Simulation summary

compound & space group & system & method & remark & electron effective mass m* [m_0] \\
\hline
TiSiO4 & I41/a & +1.5% uniaxial strain along [110] & revTPSS & doubtful & 3.62 \\
chalcopyrite AgGaS$_2$ & I$\bar{4}$2d & biaxially strained by +0.8% in the (100) plane & HSE06 & - & 0.19 \\
Al$_7$P$_2$As$_3$Sb$_2$ & Cm & - & PBEsol & - & 0.33 \\
C$_4$H$_8$N$_2$O$_2$Se & P$\bar{1}$ & biaxially strained by -1% in the (010) plane & HSE06+D3 & doubtful: the cell may not be fully relaxed & 3.42 \\
FeGe$_2$ (iron germanide) & P4$_2$/mnm & - & r2SCAN & doubtful: the gap is so narrow that the bands may be inverted & 1.09 \\
NaHCl$_2$ & Pnnm & +4.5% [010] uniaxial strain, lateral dimensions fixed & PBEsol & - & 0.42 \\
Sc$_2$In$_2$P$_3$F$_3$ & C2 & -1.5% uniaxial strain parallel to [010] & PBEsol & - & 0.21 \\
Cs$_4$TaSb$_3$N$_8$ & P$\bar{4}$ & - & OFR2 & doubtful & 0.80 \\
B-Ta$_2$O$_5$ & - & -4.5% [100] uniaxial strain, lateral dimensions fixed & AK13 & - & 1.58 \\
C$_2$H$_6$Zn & P2$_1$/c & under 2 GPa pressure & mTASK & - & 0.95 \\
B$_6$NP$_5$ & Pmm2 & biaxially strained by +3% in the (001) plane, cell otherwise fixed & LDA & - & 0.44 \\
Ca$_5$MgTe$_5$S & Cm & biaxially strained by +1.5% in the (100) plane & PBEsol & doubtful & 0.37 \\